Computed values

Formula; Symmetry; Functional; Shear modulus μ [GPa]; Modulus of elasticity [GPa]; measured
Sc3InO2; Pmmn; DFT-r2SCAN; 31; 82; -
Sc6AsS5; C2/m; DFT-r2SCAN; 60; 150; -
Sc2Ge3; Immm; DFT-r2SCAN; 48; 123; -
Mg6AgIn3; P21/m; r2SCAN+rVV10; 20; 52; -
KNaNbOF5; P4/nmm; DFT-r2SCAN; 13; 35; -
Ti3IrO; Cmcm; DFT-r2SCAN; 95; 248; -
Sr2Nb5O9; P4/mmm; DFT-PBEsol; 105; 268; -
Sc2CoP; Amm2; DFT-r2SCAN; 69; 169; -
Rb5Sb2As2; C2/m; DFT-r2SCAN; 8; 21; -
Sc11Ni4Al9; Cmmm; DFT-r2SCAN; 58; 144; -
HgCd4O5; I4/m; r2SCAN+rVV10; 45; 123; -
ordered Ga0.8Al0.2Sb; Imm2; r2SCAN+rVV10; 34; 85; -
Ge2SiAs3; C2/m; r2SCAN+rVV10; 24; 58; -
NbIr; Pmma; DFT-r2SCAN; 94; 254; NbIr (L1_0, P4/mmm): Young's modulus = 268 GPa
TlCuMnS2; I-4m2; DFT-r2SCAN; 17; 46; -
spinel magnesium scandium selenide; -; DFT-r2SCAN; 23; 63; -
Sc5S6; C2/m; DFT-PBEsol; 60; 147; -
La9In3C2; P-3m1; DFT-r2SCAN; 31; 76; -
SrCo2Ge2; I4/mmm; DFT (LDA); 63; 154; -
SrMg4Ga2; Cmmm; DFT-r2SCAN; 29; 72; -
BaRuTeO6; P312; DFT-r2SCAN; 39; 104; -
In5GeSb3Te; P1; r2SCAN+rVV10; 22; 56; -
Hf4CN; I41md; DFT-r2SCAN; 106; 268; -
Nb4SiTe4; Pbam; DFT-r2SCAN; 13; 31; -